Calculated properties

Within ωB97M-V//r2SCAN+rVV10, the reaction O-SiMe2(NMe2)* + iPrOH → O-SiMe2(OiPr)* + HNMe2 (co-reactant's ligand exchange; following O-H* + SiMe2(NMe2)2 → O-SiMe2(NMe2)* + HNMe2; the grafted Si is bonded to one O of the surface) on hydroxylated α-cristobalite SiO2(101) with 4.9 single silanols per nm² (A = 1.63 nm² per surface cell) (remark: r2SCAN+rVV10 missed its lab check on barriers; a higher saddle may lie on the way) is found to have an activation energy from the adsorbed state of 1.37 eV, an ETS − E(separated reactants) of 0.46 eV and a backward barrier from the adsorbed products of 1.32 eV. The reaction PH2C(CH3)3(g) → PHC(CH3)3* + H* (dissociative adsorption) at the two atoms of one dimer (bare Si and bare Si) on H/Si(001)-(2×1), H-covered everywhere but the reaction site (A = 2.36 nm² per surface cell) was studied in rev-vdW-DF2//r2SCAN+rVV10 (remark: r2SCAN+rVV10 missed its lab check on barriers), where its activation energy from the adsorbed state equals 0.56 eV, its ETS − E(separated reactants) equals -0.92 eV and its barrier for the reverse reaction equals 1.49 eV.